Simulation summary

When LiLaTl2 (Fm-3m, cubic) is calculated with r2SCAN meta-GGA, the nearest neighbours (La–Tl) is 3.27 Å and the nearest neighbours (Li–Tl) is 3.27 Å.